crystal	case	method	remark	E_B(Ru 3d5/2) (E_F = 0, calibrated to one experimental line) [eV]	Ru 3d5/2 BE shift from the substrate signal [eV]	Ru 3d5/2 BE shift from the substrate line (initial-state part only) [eV]	relaxation contribution to the Ru 3d5/2 chemical shift with respect to the substrate peak [eV]
clean Ru(0001)	surface Ru atom (bonded to 9 Ru, and to C of the adsorbate; level with the adsorbate-free surface's top heavy atom; one of 3 alike) beside the adsorbed product of the step GaMe3 → GaMe2* + Me*, at a coverage of 0.99/nm²	r2SCAN ΔSCF on r2SCAN+rVV10 geometries	its lab check passed, but had no case like this; the product may have lower forms	279.78	-0.21	-0.16	-0.05